{"formula": "amorphous InGaZnO4 (cooled at 270 K/ps)", "case": "O atom (neighbours Ga at 1.78 Å (which has 4 O), Zn at 1.91 Å (4 O), Zn at 2.03 Å (3 O); 2.67 Å from the defect) at an O vacancy holding one H (charge -1; as H on metal; the missing O was bonded to 1 In, 1 Ga and 2 Zn; nearest metals Zn at 1.8 Å, In at 2.0 Å, Ga at 2.2 Å, Zn at 2.3 Å and In at 3.4 Å)", "xc": "LAK on r2SCAN geometries", "remark": "such values missed their lab check; a learned potential made the glass; it may ionize in a larger cell; metals trap two of the electrons, and in HSE06 such forms are almost never as stable as charge +1; includes a lasting rearrangement of the glass", "¹⁷O quadrupolar coupling constant C_Q [MHz]": -4.51, "EFG asymmetry parameter η": 0.58}
{"formula": "methylated a-SiO₂ representing SiOCH, with surface densities of 2.8 nm⁻² for Si-CH₃ and 1.4 nm⁻² for OH", "case": "reaction Mo(CO)6 → Mo(CO)5* + CO, at a gas pressure of 10 Pa, in a 1.45 nm² simulation cell", "xc": "transition-state theory on ωB97M-V//r2SCAN+rVV10", "remark": "r2SCAN+rVV10 missed its lab check on sticking probabilities; one patch of a glass that a learned potential made; the slab may have a lower form", "Arrhenius activation energy at 250 °C, relative to the adsorbed state [eV]": 1.24, "log10 of the surface reaction rate constant relative to the adsorbed state, k in s⁻¹, T = 250 °C": 1.6, "log10 of the reverse rate constant in s⁻¹ at 250 °C": 9.5, "log10 of the fraction of impinging molecules that react at 250 °C": -10.3}
{"formula": "(001) silicon with a nitrided SiO₂ dielectric", "case": "added F atom (bonded to 1 Si at 1.64 Å; 1.5 Å into the Si from the interface) at a regular Si-Si bond with added 2 F (charge 0; 1.3 Å into the Si from the interface) in a stack", "xc": "r2SCAN ΔSCF on HSE06 geometries", "remark": "atoms' shifts narrowly missed their lab check; one small model of the interface", "binding energy of the fluorine 1s core level with respect to the top of the silicon valence band, calibrated on one measured line [eV]": 685.49}
{"formula": "amorphous HfO₂ surface bearing 6.7 OH groups per nm²", "case": "reaction SiPh(OMe)3 → SiPh(OMe)2* + OMe* (SiPh(OMe)3 = trimethoxy(phenyl)silane), 1.19 nm² surface unit cell", "xc": "ωB97M-V//r2SCAN+rVV10", "remark": "not checked against measurements; one patch of a glass that a learned potential made; other bonds change too", "energy change of reaction from isolated reactants to adsorbed products [eV]": -1.66}
{"formula": "diamond cubic Si", "sg": "Fd-3m", "case": "N on Si's site next to Zn on Si's site, charge -1, atom: N with 3 Si at 1.86 Å, part of the defect", "xc": "PBEsol ΔSCF on r2SCAN geometries", "remark": "such values missed their lab check; one k-point can split like atoms by about 0.3 eV", "N 1s BE shift referenced to the nitrogen-on-silicon defect with charge -1 [eV]": 0.49}
{"formula": "Ru(0001)-(2×2)-O (0.25 ML, hcp sites) after adsorption of 15.9 F/nm²", "case": "removal of one surface atom as RuOF4(g), surface unit cell of 1.01 nm²", "xc": "rev-vdW-DF2//r2SCAN+rVV10", "remark": "not checked against measurements; a rebuilt layer, which a real surface needn't reach; an upper bound", "removal energy at the easiest site found, with any ligands taken from the surface [eV]": 2.37}